DFT results

crystal  symmetry  theory  ratio of absorption cross-section to particle volume for a small sphere suspended in water at wavelengths of 400 to 700 nm [μm²/μm³]  ratio of absorption cross-section to particle volume for a small sphere suspended in water at wavelengths of 700 to 1350 nm [μm²/μm³]
Hf2NiPt  Amm2  r2SCAN meta-GGA  16  4.9
Cu2Pd2Zn7  Imm2  r2SCAN meta-GGA  20  3.1
Ag4AuLa  F-43m  r2SCAN meta-GGA  22  7.6
Ga2MgPt3  P6/mmm  r2SCAN meta-GGA  18  4.3
Ag3Ca4Pt  P4/mmm  r2SCAN meta-GGA  42  6.6
Ag2BaZn3  C2/m  r2SCAN meta-GGA  23  3.6
Ba2GeO6Sc  Fm-3m  r2SCAN meta-GGA  1.7  8.3
CCuFeLa2  P4/mmm  r2SCAN meta-GGA  19  7.0
Au4GaMg3  P4/mmm  r2SCAN meta-GGA  8.1  2.3
La4AuAl3  P4/mmm  r2SCAN meta-GGA  16  4.0
Zr5Co2Ir  I4/mcm  r2SCAN meta-GGA  13  4.1
AsBaOZn  P-3m1  r2SCAN meta-GGA  4.6  0.73
GaLaNiPd  P-6m2  r2SCAN meta-GGA  21  7.2
MnIrSi  P-62m  r2SCAN meta-GGA  14  4.5
BaCu5AuP2  P4/mmm  r2SCAN meta-GGA  19  7.6
AgCo2Se4  Fd-3m  r2SCAN meta-GGA  18  5.9
Mg3Rh4Sc  R-3m  r2SCAN meta-GGA  22  6.7
AuLaPd4  F-43m  r2SCAN meta-GGA  14  6.0
PdZrTe3  P21/m  r2SCAN+rVV10  18  9.6
CuNi5S8  F-43m  r2SCAN meta-GGA  20  5.8
AgAu3Pd2  P4/mmm  r2SCAN meta-GGA  21  5.1
NNiSe  P2_1/c  r2SCAN+rVV10  25  5.1
YAuAl4Si2  R-3m  r2SCAN meta-GGA  11  6.4
AuC2SSc4  P-6m2  r2SCAN meta-GGA  13  4.3